DFT results

Within DFT (r2SCAN), In4P3As [Cm] (+1.5% biaxial strain in the (001) plane, other dimensions held) is found to have a directionally averaged hole effective mass (harmonic mean) of 0.136 mₑ, an E(ε) − E(0) of 5.330 meV per atom and an average in-plane stress (tensile positive) of 2.114 GPa.

Within DFT (PBE), WIrO5 [Amm2] (+2% uniaxial deformation along [010], cell otherwise fixed) is found to have a calculated energy band gap of 0.0 eV.

Ni6PtMn [P4/mmm] was studied in DFT (PBE), where its total magnetic moment per atom equals 0.9 μB per atom.

Au2CoSn [C2/m] (at 0.5 GPa) was studied in DFT (PBE) (remark: doubtful: it relaxed to a cell whose proportions differ from the given one's by over 8%), where its electronic DOS in a window of about ±0.2 eV centered on the Fermi energy equals 0.985 states/eV per atom, its mean carrier speed at the Fermi energy equals 2.850 10⁵ m/s, its spin polarisation near the Fermi level equals -71.13 % and its max. atomic spin moment m_s equals 1.889 μ_B.